| compound | space group | system | theory | result |
|---|---|---|---|---|
| Cs2SnH6 | Fm-3m, No. 225 | - | hybrid DFT (HSE06) | computed E_g^dir 3.11 eV |
| Ag2MgF8 | P21/c | wavelength: 193 | hybrid DFT (HSE06) | HSE06 refractive index at 193 nm 1.43; HSE06 birefringence at 193 nm 1.234 |
| K4Cu3Zn4Ge3As13 | R3, No. 146 | - | DFT (r2SCAN) | computed band gap 0.0 eV |
| Mg2Ga2O5 | C2/m, No. 12 | temperature: 300 | DFT (r2SCAN) | mean κ_lat at 300 K with no phonon–isotope scattering (r2SCAN phonon BTE) 15.15 W m⁻¹ K⁻¹; proportion of heat-carrying phonon scattering due to four-phonon interactions in an r2SCAN BTE calculation at 300 K 4.7 %; r2SCAN BTE mean free path Λ_50 at 50% thermal conductivity accumulation at 300 K 46.2 nm |